Simulation summary

[r²SCAN] ZnO (space group P63mc), TSD with Burgers vector 1c, Burgers vector [0001], line along [0001], lowest core structure found, dipole array with cores 19 Å apart (remark: not checked against measurements; the double 6 ring is named only for its starting structure): dislocation core energy with the core cutoff radius set to b = 1.325 eV/Å, E/L (core + elastic) = 1.690 eV/Å, prelogarithmic factor Kb²/4π = 0.518 eV/Å, excess volume per unit length, ΔV/L = -2.3 Å³/Å
[r2SCAN+rVV10] tungsten substituted on the hafnium site at the 180° domain wall on (010) in ferroelectric Pca2_1 HfO2, with the tetragonal pattern kept and the polar layers in register, charge +2, defect at (0, 0, 0) of the non-polar parent's cell, one defect per 53 Å² of wall: shortest bond length of W at its most favorable position at the domain wall = 1.83 Å, Bader atomic charge of W in the minimum-energy configuration at the domain wall = 3.17 e, shortest bond distance around W in the more stable domain = 1.82 Å, net atomic charge of W from Bader analysis, preferred domain = 3.15 e
[r2SCAN+rVV10] wz-GaN with a cation-site Sc concentration of 8.33%, (0001) film at +3% biaxial strain, one quasi-random Ga44Sc4N48 cell (remark: this method missed its lab check): high-frequency dielectric constant perpendicular to the c axis = 5.74, electronic contribution-only relative permittivity ε∞,33, 3 ∥ c = 5.73
[LDA on r2SCAN+rVV10 geometries] 180° ferroelectric domain wall lying in the (11-20) plane of wurtzite Al0.833Gd0.167N, the armchair inversion boundary, one random arrangement of 240 sites (remark: not checked against measurements): domain wall energy = 252 mJ/m²